Simulation summary

CoAg2Al5 (P-3m1), Zn on the Al site (Zn_Al) (next to 3 Ag and 9 Al), 1/20 substitution by DFT-PBE => substitution energy 0.10 eV
In4GaSb5 (Cm), Pb on the In site (Pb_In) (site 3 of 4), 1/12 substitution by DFT-PBEsol => substitution energy 0.93 eV
C54 TiSi2 (Fddd), Mo on the Ti site (Mo_Ti), 1/12 substitution by DFT-PBEsol => substitution energy 0.17 eV
Ir2Pd (I4/mmm), Ag on the Ir site (Ag_Ir), 1/18 substitution by optB86b-vdW (remark: doubtful: it includes the strain energy of another functional's geometry) => substitution energy 1.04 eV
WSiC2 (R3m), Al substituting for Si, 1 in 7 by r²SCAN+SOC (remark: doubtful: it includes the strain energy of another functional's geometry) => substitution energy -0.23 eV
Zr2Ti3N5 (R-3m), Bi on the Zr site (Bi_Zr), 1/8 substitution by DFT-r2SCAN => substitution energy 8.27 eV
Mg3VN3 (Cmcm), O on the N site (O_N) (5-fold site), 1/12 substitution by DFT-PBEsol => substitution energy -2.40 eV
Hg2Zn3S5 (Cm), N on the S site (N_S) (site 2 of 5), 1/15 substitution by DFT-r2SCAN => substitution energy 3.47 eV
HfSn3O8 (Pmmm), Zr substituting for Sn (site 2 of 3), 1 in 6 by DFT-PBE (remark: doubtful: it includes the strain energy of another functional's geometry) => substitution energy -5.51 eV
Cs3RbF4 (Pm-3m), Ba on the Rb site (Ba_Rb), 1/4 substitution by PET-OMAD-S+D3(BJ) (machine-learned potential) => substitution energy -1.19 eV
NbWS4 (P-6m2), Ta on the Nb site (Ta_Nb), 1/4 substitution by r²SCAN+rVV10 => substitution energy -0.03 eV
LiO (P-62m), Cl on the O site (Cl_O) (site 2 of 2), 1/18 substitution by MS2 (remark: doubtful: it includes the strain energy of another functional's geometry) => substitution energy 2.22 eV
MoB2 (P63/mmc), S substituting for B (site 2 of 3), 1 in 32 by MACE-MPA-0 (machine-learned potential) => substitution energy 4.40 eV
Hf3ZrC4 (Pmmm), Sc on the Zr site (Sc_Zr), 1/4 substitution by PET-MAD-S 1.6 (machine-learned potential) => substitution energy 0.84 eV
Ga3AsSb2 (P3m1), P substituting for Sb (site 2 of 2), 1 in 8 by PET-MAD-S 1.6 (machine-learned potential) => substitution energy -0.37 eV
Y2CO (R-3m), F on the O site (F_O), 1/7 substitution by DFT-r2SCAN => substitution energy 0.38 eV
Hf2TiN3 (I4/mmm), Sn substituting for Hf, 1 in 10 by PET-MAD-S 1.6 (machine-learned potential) => substitution energy 5.76 eV
Al2PAs (R3m), Cd on the Al site (Cd_Al) (next to 4 As), 1/16 substitution by DFT-r2SCAN (remark: doubtful: it includes the strain energy of another functional's geometry) => substitution energy 1.84 eV
CaCdGeP2 (P63mc), Al on the Cd site (Al_Cd), 1/6 substitution by DFT-PBEsol => substitution energy -1.09 eV
2H-WS2 (P63/mmc), vanadium on the W site, 1-in-8 doping, with +4.5% equibiaxial strain parallel to (0001) by PBE+D3(BJ) => substitution energy -0.23 eV
In3PSb2 (P3m1), Pb substituting for In (next to 4 Sb), 1 in 12 by r²SCAN+rVV10+SOC (remark: doubtful: it includes the strain energy of another functional's geometry) => substitution energy 1.18 eV
AgGaSeS (P-4), Zn on the Ga site (Zn_Ga) (next to 4 S), 1/8 substitution by DFT-PBEsol => substitution energy 0.77 eV
GaAlO3, Hg on the Ga site (Hg_Ga) in a sheet, 1/7 substitution by DFT-PBEsol => substitution energy 5.16 eV
GaAl3N4 (Pm), Sc substituting for Al (site 2 of 6), 1 in 12 by DFT-PBEsol => substitution energy 0.13 eV